DFT results

| crystal | symmetry | functional | calculated bandgap energy [eV] |
|---|---|---|---|
| monoclinic bismuth indium sulfide BiIn3S6 | P21/m | r2SCANh | 2.54 |